DFT results

crystal  case  method  remark  Hf 4f7/2 XPS binding energy referred to the vacuum level of the surface before adsorption and calibrated to a single measured peak [eV]
clean m-HfO2(001)  surface Hf atom (bonded to 6 O, and to O of the adsorbate; 1.2 Å below the adsorbate-free surface's top heavy atom) beside intact adsorbed acetic acid, areal coverage of 0.95 per square nanometer  PBEsol ΔSCF on r2SCAN+rVV10 geometries  its lab check passed, but had no case like this; the surface is metastable, as it has a lower form; its calibration, in a metal, may not carry over; at best metastable, as a reacted form is lower; a bond of the surface opens; less sure for a transition metal in a compound  21.87